DFT results

Sr4TeSeH4 (P2/m, #10)
functional: PET-OMat-S (machine-learned potential)
ΔE_mix vs. I4/mmm Sr2TeH2 and I4/mmm Sr2SeH2: 10.47 meV/atom

Sr8Te3SeH8 (C2/m, #12)
functional: r²SCAN
ΔE_mix vs. I4/mmm Sr2TeH2 and I4/mmm Sr2SeH2: 6.299 meV/atom